Calculated properties

With r²SCAN molecular dynamics, we obtain for the recoil ejection of HfF from the surface of clean amorphous HfO<sub>2</sub> after replacing O with 2 F at 10.0 nm⁻² (21.07 eV recoil along the outward surface normal applied to HfF as a unit, bridging ligands included, 5 Hf-O, 2 Hf-F and 1 F-Hf surface bonds, Hf 3.97 Å beneath the topmost atom, 1.19 nm² supercell, T = 0 K, single MD trajectory, fragment taken as the kicked atoms with any ligands carried along, less any that detached) (remark: may be off, as the trajectory didn't conserve energy well; a learned potential made the glass) a kinetic energy of the departing fragment along the normal (at 13.11 fs) of 18.43 eV, a kinetic energy of the departing fragment along the normal (at 23.89 fs) of 15.09 eV, a kinetic energy of the departing fragment along the normal (at 38.15 fs) of 11.96 eV, a kinetic energy of the departing fragment along the normal (at 53.73 fs) of 9.69 eV, a kinetic energy of the departing fragment along the normal (at 71.16 fs) of 8.01 eV and a kinetic energy of the departing fragment along the normal (at 87.93 fs) of 7.06 eV.
With TASK, we obtain for interstitial H near the Ge(001)/Al<sub>2</sub>O<sub>3</sub> interface (Al<sub>2</sub>O<sub>3</sub> on the lower Ge(001) face, interface 2, 6.8 Å into the Ge, bonded to 2 Ge for q = +1, to 1 Ge for q = -1) (remark: one site in one model; not converged with the cell's size; the same calculation in HSE06 missed its lab check) an effective correlation energy U (charge 0) of -0.07 eV.